Interstitial Na in monoclinic Lu2O3 (C2/m) was studied in the study of a defect (r2SCAN, against HSE06's band edges), where its defect's formation energy in mid-gap, under the growth that favours it equals 0.92 eV and its mid-gap cost of interstitial Na from its element equals 0.92 eV.